AM05 gives NiRu2Zn (P4/mmm) a theoretical band gap of 0.00 eV.
GFN1-xTB (tight binding) predicts that hexagonal MoZrS4 (#187) (remark: doubtful: it relaxed to a cell whose proportions differ from the given one's by over 8%; without LO-TO splitting) has a top zone-centre optical mode of 366 cm⁻¹.
LAK predicts that NbSiC2 (P3m1) has a density of states within about 0.4 eV of the Fermi energy of 0.247 states/eV per atom.
PET-OMat-S (machine-learned potential) predicts that In2GaAs2P5 (R3m) has a Voigt–Reuss–Hill shear modulus of 20.51 GPa, a Hill Young's modulus E_H of 54.61 GPa, an elastic tensor component C11 of 94.10 GPa, an elastic tensor component C12 of 66.56 GPa, an elastic tensor component C13 of 21.60 GPa and an elastic tensor component C33 of 87.76 GPa.